| crystal | space group | functional | result | experiment |
|---|---|---|---|---|
| AsLi5Te | P6_3/mmc, #194 | HSE06 | computed direct gap E_g^dir 2.95 eV | - |
| H3MoO3 | R3c, #161 | r2SCAN+U+rVV10 | computed direct gap E_g^dir 4.24 eV | - |
| CaLiSb | F-43m, #216 | HSE06 | computed direct gap E_g^dir 1.98 eV | - |
| HfNaPS | R3m, #160 | HSE06 | computed direct gap E_g^dir 2.32 eV; density 5.30 g/cm3; energy relative to competing phases 63 meV/atom | - |
| BiGaO3 | R3c, #161 | r2SCANh | computed direct gap E_g^dir 4.50 eV; density 9.01 g/cm3; energy relative to competing phases 58 meV/atom | - |
| CsO8S2Y | P-3, #147 | HSE06 | computed direct gap E_g^dir 7.46 eV; density 3.08 g/cm3; energy relative to competing phases -30 meV/atom | - |
| AgPbTeF | P4/nmm | HSE06 | computed direct gap E_g^dir 2.12 eV | - |
| Br6Cs2MoNa | Fm-3m, #225 | HSE06 | computed direct gap E_g^dir 3.12 eV | - |
| F6FeMn | P-1, #2 | r2SCAN+U | computed direct gap E_g^dir 1.69 eV | - |
| O2RbSc | I-42d, #122 | HSE06 | computed direct gap E_g^dir 4.99 eV; density 3.51 g/cm3 | - |
| rubidium hexachloroplumbate | Fm-3m, #225 | HSE06 | computed direct gap E_g^dir 2.29 eV; computed E_gap with SO coupling 2.29 eV | - |
| O4SbSc | Cmmm, #65 | r²SCAN | computed direct gap E_g^dir 2.35 eV | - |
| hilgardite-1A (Ca2B5O9Cl·H2O) | P1 | HSE06 | computed direct gap E_g^dir 7.07 eV | - |
| HfLiO4Y | I-4m2, #119 | HSE06 | computed direct gap E_g^dir 5.98 eV; density 6.06 g/cm3; energy relative to competing phases 114 meV/atom | - |
| AgLaO4Ti | P4/nmm, #129 | HSE06 | computed direct gap E_g^dir 3.27 eV | - |
| CaI2OSr | C2/m, #12 | HSE06 | computed direct gap E_g^dir 4.53 eV | - |
| NaSbSe2 | C2/c, #15 | HSEsol | computed direct gap E_g^dir 0.95 eV; computed E_gap with SO coupling 0.86 eV; density 4.77 g/cm3; energy relative to competing phases -54 meV/atom | NaSbSe2 (Fm-3m): band gap = 1.3 eV (298 K, approximate); NaSbSe2 (β, NaCl type, high-temperature modification, Fm-3m): density = 4.73 g/cm³ (X-ray density) |
| CaCl5Cs2Rb | Pmc2_1, #26 | r2SCAN+rVV10 | computed direct gap E_g^dir 5.22 eV | - |
| cesium tetrafluorobromate | I4/mcm, #140 | PBE | computed direct gap E_g^dir 3.42 eV | - |
| iron(II) molybdate | P-1, #2 | r2SCAN+U | computed direct gap E_g^dir 1.15 eV | - |
| Li2NiO4Ti | Imma, #74 | PBE | computed direct gap E_g^dir 1.17 eV | - |
| Li2FeS2 | Pc | r²SCAN | computed direct gap E_g^dir 0.66 eV | - |
| CaMn2N2 | P4_2/nmc, #137 | r²SCAN | computed direct gap E_g^dir 1.00 eV | - |
| MoNb2RbRe3Te6 | Pm, #6 | HSE06 | computed direct gap E_g^dir 1.18 eV | - |